Simulation summary

As measured, In0.5Al0.5N (alloy, wurtzite, P63mc) has an optical gap of 2.56 eV (film, sputtered on sapphire, degenerate n-type 10^20-10^21 cm-3, Burstein-Moss shifted). We ran HSE06 on orthorhombic ordered In0.5Al0.5N (Pmc21) and found that its calculated least direct gap is 2.56 eV, its density is 5.56 g/cm³ and its energy above competing phases is 78 meV/atom. Experimentally, MoB2 (phase not stated) has a formation enthalpy of -23 kcal/mol (298 K). We ran r2SCAN on rhombohedral MoB2 and found that its formation energy is -0.45 eV/atom. When monoclinic Mg2Si2Sb3P (C2) is calculated with r2SCAN, the lattice thermal conductivity along a at 300 K by the Boltzmann equation in r2SCAN is 10.82 W/(m K), the lattice thermal conductivity along b at 300 K by the Boltzmann equation in r2SCAN is 10.30 W/(m K), the lattice thermal conductivity along c at 300 K by the Boltzmann equation in r2SCAN is 10.65 W/(m K), the free path beyond which half of the heat is carried at 300 K by the Boltzmann equation in r2SCAN is 212.6 nm, the mean lattice thermal conductivity with one isotope of each element at 300 K by the Boltzmann equation in r2SCAN is 10.80 W/(m K) and the share of the heat-carrying phonons' scattering that is by four-phonon collisions at 300 K by the Boltzmann equation in r2SCAN is 10.6 %. When trigonal PtSe2(0001) (P-3m1) is calculated with r2SCAN, the surface energy is 0.04 J/m2. When tetragonal ordered In0.5Al0.5Sb (P-4m2) is calculated with perturbation theory (r2SCAN), the electronic permittivity, as AMSET was given it is 12.0. When rhombohedral NbMgN2 (R-3m) is calculated with r2SCAN, the shear modulus is 156 GPa and the Young's modulus is 380 GPa. We ran r2SCAN+rVV10 on orthorhombic Pb3GeS4(110) (Pmn21) and found that its surface energy is 0.37 J/m2. We ran r2SCAN+rVV10, with independent particles on Tl5Hg2Te5 (C2/m) and found that its film's extinction coefficient k at 365 nm is 2.51 and its film's refractive index n at 365 nm is 3.00.